First-principles data

ordered Ba0.5Ca0.5CO3 (P321), (10-10) surface plane, O termination above O and Ca by DFT-r2SCAN → surface energy 0.85 J/m²
AuAlSe2 (P42/m), (211) surface, ending in Al over Se by r2SCAN+rVV10 → surface energy 0.36 J/m²
VNi4P16 (C2/c), (10-1) surface plane, P termination above Ni and 3 P by DFT-r2SCAN → surface energy 0.86 J/m²
Sr3CuFe2O8 (Pmmm), (001) surface, ending in half a plane of CuO over O by DFT-r2SCAN → surface energy 0.93 J/m²
NdNi2Si2 (I4/mmm), (101) surface plane, a half-occupied layer of Nd termination above Ni by DFT-r2SCAN → surface energy 1.82 J/m²
orthorhombic LaCrO3, (100) surface plane, 2 O termination above La by r2SCAN+U → surface energy 1.59 J/m²
Ca2Zr3O8 (C2/m), (110) surface, ending in O over O and Ca by DFT-r2SCAN → surface energy 1.13 J/m²
SrSiN2 (P21/c), (010) surface plane, Sr termination above N by DFT-r2SCAN → surface energy 1.65 J/m²
YCo2B2 (I4/mmm), (103) surface plane, Co termination above B by DFT-r2SCAN → surface energy 2.23 J/m²
Ag4P2S7 (C2/c), (001) surface plane, Ag termination above S by DFT-r2SCAN → surface energy 0.14 J/m²
MnPt7 (Fm-3m), (110) surface plane, a half-occupied layer of Pt termination above MnPt3 by DFT-r2SCAN → surface energy 1.96 J/m²
NiRh3Ga2 (P-3m1), (11-20) surface plane, NiRh3Ga2 termination above NiRh3Ga2 by DFT-r2SCAN → surface energy 1.88 J/m²
AgSiTeO6 (C2/c), (010) surface plane, Si termination above 2 O and 2 O by DFT-r2SCAN → surface energy 1.11 J/m²
Fe(IO3)3 (P63), (10-10) surface plane, O termination above O, I and O by DFT-r2SCAN → surface energy 0.44 J/m²
Cu2SiTe3 (Cc), (010) surface plane, CuSiTe2 termination above Cu2Te2 by r2SCAN+rVV10 → surface energy 0.53 J/m²
YO(NO3) (Pcca), (010) surface plane, O termination above N by r2SCAN+rVV10 → surface energy 0.18 J/m²